First-principles data

NaCaHO [No. 11] / r2SCAN+rVV10 / shear modulus 44 GPa / Young's modulus 105 GPa